Calculations on Al adatom on free-standing 1H-WS2 monolayer with a WS_3 vacancy cut from the upper face, one W removed with three of its S neighbours (in its adsorbed configuration, reached from the upper face) with r²SCAN+rVV10 (remark: this method missed its lab check) yield a height relative to the layer mid-plane (negative below) of -0.06 Å.